formula	system	method	remark	¹⁷O quadrupole coupling constant (C_Q) [MHz]
reduced-density amorphous InGaZnO4 (ρ = 5.53 g cm⁻³)	O atom (bonded to 2 In, 1 Ga and 1 Zn at 1.88 to 2.35 Å), defect-free, melt-quenched sample 7	r2SCAN with semicore states	such values missed their lab check; a learned potential made the glass	-2.60